According to r2SCAN meta-GGA, the (213) facet of tetragonal BaCe2FeS5 [I4/mcm, #140] (S-terminated, with BaFeS and CeS beneath, from the bulk band edges) has a CBM depth below vacuum of 3.63 eV.